In3Al2PSb4 [R3m, #160]; PBEsol; density of states N(E) averaged over approximately EF ± 0.2 eV 0.039 states/eV per atom
Co4HfZrSi4 [C2/m], +2% uniaxial strain along [100]; PBE; density of states N(E) averaged over approximately EF ± 0.2 eV 0.496 states/eV per atom; energy relative to the unstrained structure 4.275 meV/atom; longitudinal stress in uniaxial tension (+) or compression (−) 5.219 GPa